rev-vdW-DF2 gives Cl–H bond scission in adsorbed HCl on Ru(0001) with a Cl precoverage of 7.9 × 10^14 cm⁻² (1.02 nm² surface supercell) (remark: this method missed its lab check on clean surfaces' barriers) an intrinsic activation energy of the surface step, from the adsorbed reactant of 0.47 eV, a reverse barrier referenced to the products adsorbed separately of 0.66 eV and an apparent activation energy relative to the gas-phase reactant of 0.30 eV.
optB88-vdW//rev-vdW-DF2 gives the reaction Al(C2H5)(EtCp)* → Al(EtCp)* + C2H5* on Al/Co-terminated CoAl(110) (remark: the same calculation in rev-vdW-DF2 missed its lab check; the program warned about an electronic state) an intrinsic activation energy of the surface step, from the adsorbed reactant of 1.32 eV.